Sn(NMe2)4 adsorbed on Si0.5Ge0.5(100)-(2×1), with one Cl on each dimer atom, coverage 0.82 per nm², intact / r2SCAN+rVV10 (remark: the gap nearly closes, so it's sensitive to the cell and method; one random arrangement of the alloy) / shortest nonbonded distance from adsorbate N to surface Cl 3.07 Å
SiMe3(NHSiMe3) adsorbed on Ge(100)-(2×1), with one Cl on each dimer atom, coverage 0.78 per nm², intact / r2SCAN+rVV10 / shortest nonbonded distance from adsorbate N to surface Cl 3.27 Å